When a surface Hf atom (bonded to 3 O and 3 F, and to N of the adsorbate; 2.7 Å below the adsorbate-free surface's top heavy atom) beside intact adsorbed HNMe2 on amorphous HfO2 with 6.7 F per nm² (coverage 0.84 per nm²) is calculated with PBEsol ΔSCF on r2SCAN+rVV10 geometries (remark: its lab check passed, but had no case like this; one small patch, and a learned potential made the glass; the surface is metastable, as it has a lower form; a bond of the surface opens; less sure for a transition metal in a compound), the core-level Hf 4f7/2 binding-energy shift (relative to the substrate's own line) is 0.53 eV.